Simulation summary

Q: What does EAM (force field) give for W7Ni (I4/mmm)?
A: The elastic stiffness coefficient c44 is 145.6 GPa, the Poisson's ratio (Hill) is 0.278, the polycrystalline longitudinal sound velocity is 4.984 km s⁻¹, the polycrystalline shear wave velocity is 2.763 km s⁻¹ and the Debye temperature from elastic constants is 367.4 K.